Simulation summary

Crystal & Space group & Theory & Calculated bandgap energy [eV] & experiment \\
\hline
zincblende CdS & F$\bar{4}$3m & HSEsol & 2.03 & band gap = 2.42 eV (sphalerite, 298 K) \\
TlGaSe$_2$ & I$\bar{4}$m2 & HSEsol & 1.24 & TlGaSe2 (monoclinic, C2/c): band gap = 1.95 eV (indirect) \\